Compound, Space group, Case, expt., Method, Work function [eV]
Pm2RhSi3(10-11) surface, No. 191, -, -, r2SCAN, 3.21
Y2Ir2Ge(001) surface, No. 71, -, -, r2SCAN, 2.38
Zr5TiN6(10-1) surface, No. 12, -, -, r2SCAN, 2.21
TiNb2C3(01-12) surface, No. 164, -, -, r2SCAN, 3.65
D022 TaAl3, I4/mmm, (110) surface, "TaAl3 (phase not stated): work function 3 eV (1500 K, approximate)", r2SCAN, 4.03
Pd5P(11-1) surface, No. 12, -, -, r2SCAN, 4.52
Pr12Ni6Tl, Im-3, "(100) surface, another cut, no spin", -, r2SCAN, 3.10
NbTe4, P4/mcc, (210) surface, -, r2SCAN+rVV10, 4.21
D023 MnPd3(112) surface, No. 139, -, -, r2SCAN, 4.60
MoCoP(013) surface, No. 62, -, -, r2SCAN, 4.33
LaAg2GaGe, P4/nmm, (103) surface, -, r2SCAN, 4.02
LiAuSe2(20-1) surface, No. 12, -, -, r2SCAN+rVV10, 3.92
ThNiGe3, P2/m, "(11-1) surface, no spin", -, r2SCAN, 3.75
Ru3PdGa4(103) surface, No. 123, -, -, r2SCAN, 4.66
La2CuAu2(20-1) surface, No. 12, -, -, r2SCAN, 2.89
Ti2ReB2, P4/mbm, (301) surface, -, r2SCAN, 4.10
CaNbO3(001) surface, No. 62, -, -, PBEsol, 3.08
Ti6PtSb(312) surface, No. 200, -, -, r2SCAN, 3.55
Nb8Mn, I4/mmm, (301) surface, -, r2SCAN, 4.48
Co2GaSn(331) surface, No. 225, -, -, r2SCAN, 4.46
La12Ni6Zn, Im-3, "(111) surface, no spin", -, r2SCAN, 2.88
MnCuGa(110) surface, No. 74, -, -, r2SCAN, 4.40
Rb6Au2Se, R-3m, (0001) surface, -, r2SCAN+rVV10, 2.18
YFe2Si2(116) surface, No. 139, -, -, r2SCAN, 3.99
Mo3B2, P4/mbm, (211) surface, -, r2SCAN, 4.42
TiV5(101) surface, No. 2, -, -, PBEsol, 3.92
Ti6Fe7Al16(100) surface, No. 225, -, -, r2SCAN, 4.28
HfTi2C(150) surface, No. 65, -, -, r2SCAN, 3.85
Fe7Ni3(510) surface, No. 12, -, -, r2SCAN, 4.78
Fe3Al2Ge(11-20) surface, No. 164, -, -, r2SCAN, 4.46
Zr2NiAs(10-1) surface, No. 11, no spin, -, r2SCAN, 3.06
NiGaSn, Pnma, "(100) surface, no spin", -, r2SCAN, 4.60